Task: estimate the GGA-PBEsol result for the (10-10) surface of AuCu3Sn4 (P-3m1) (10.8 Å film).
Answer: density of states within about 0.2 eV of the Fermi level 0.456 states/eV per atom

Q: What does GGA-PBE give for Sc2InGaO6 (R3, no. 146)?
A: The energy of formation is -2.58 eV per atom.